Calculated properties

| Crystal | Space group | Method | Remark | Energy of formation [eV per atom] |
|---|---|---|---|---|
| Ir₂RhTe₆ | C2/m | LDA | - | -0.20 |
| Pd₂SeS₃ | P2₁ | LDA | doubtful: it includes the strain energy of another functional's geometry | -0.34 |
| GaAu₂BaGe | P4/nmm | r²SCAN | - | -0.58 |
| Sc4FeTe | C2/c | PBEsol | - | -0.51 |
| SnMnS₄ | P2/m | HSE06 | doubtful: it includes the strain energy of another functional's geometry | -0.42 |
| ScLaO₃ | R3c | HSE06 | - | -3.72 |
| TlCl₂Br | Cm | PET-OMat-S+D3(BJ) (machine-learned potential) | - | -0.90 |
| TaTlCsCl₆ | P3m1 | PBEsol | - | -1.44 |
| Cu₂GeSeTe₂ | Imm2 | r²SCAN | - | -0.17 |
| VY₂O₅ | C2/c | r2SCAN+rVV10 | - | -3.46 |
| WNbSSe₃ | Pmn2₁ | LDA | doubtful: it includes the strain energy of another functional's geometry | -0.84 |
| Ge₂SeTe | P2₁/m | rev-vdW-DF2 | - | -0.16 |